Computed values

Within r2SCAN+rVV10, a (112)-oriented surface of orthorhombic Ag2SbSe3 (No. 62) is found to have a surface energy per unit area of 0.5 J m-2.